Simulation summary

1. tetragonal Ba2FeO5 (I4mm), magnetic ordering: 120° spiral: LDA (remark: doubtful: the average over energy may be far from the value at the Fermi level itself, and can even change the other way) average DOS within approximately ±0.4 eV of the Fermi level 0.437 states/eV per atom
2. hexagonal Hf2Zr2C2SeS (P-6m2), ordering with P-6m2 symmetry, 37% of pairs unlike: r²SCAN-L average DOS within approximately ±0.4 eV of the Fermi level 0.224 states/eV per atom